Simulation summary

crystal, space group, case, functional, result
rhombohedral TaSTe, R3m, -, optB86b-vdW, density of states within about 0.2 eV of the Fermi level 0.899 states/eV per atom; mean Fermi velocity 2.328 10⁵ m/s
Mg3SSeTe, P3m1, "(11-20) surface, 8.5 Å film", r²SCAN, ionization energy 6.01 eV
rhombohedral ScZnInO₄, R3m, "(112̄0) face, d_slab = 8.5 Å", GGA-PBEsol, ionization energy 5.39 eV
hexagonal W₂AlN, P6₃/mmc, "(101̄0) face, d_slab = 4.9 Å", GGA-PBE, mean distance to the nearest neighbour 2.238 Å; distance between the film's outermost nuclei 5.075 Å; shortest distance between two atoms 2.052 Å
monoclinic In₃Ga₃S₂Se₄, Cm, "2D sheet, N = 2 layers", PBE+D3(BJ), mean distance to the nearest neighbour 2.486 Å; height between the outermost atoms 13.27 Å; mean spacing of the layers 8.095 Å
rhombohedral IrNi₃, R3̄m, "(112̄0) face, d_slab = 6.5 Å", optB88-vdW, magnetic moment 0.55 μB per atom
rhombohedral K₄BePAs, R3m, -, GGA-PBE, lowest optical phonon at the zone centre (negative if imaginary) 46.32 cm⁻¹
trigonal HfZrNbN₃, P3m1, "(112̄0) face, d_slab = 4.8 Å", r²SCAN, work function 3.50 eV
α-quartz BeF₂, -, "(0001) face, d_slab = 7.0 Å", PBE0@PBE, calculated band gap 10.24 eV
orthorhombic BaSr₂Zr₂SnO₉, Cmmm, -, B3LYP, calculated band gap 5.73 eV
trigonal ordered Hg₀.₅Cd₀.₅Se, P3m1, "(112̄0) face, d_slab = 6.6 Å", PBE+D4, ionization energy 5.65 eV
trigonal MgHg₃Zn₂O₆, P3m1, "Mn substituting for Zn (site 2 of 2), site fraction 1/6", r2SCAN+rVV10, substitution energy -1.06 eV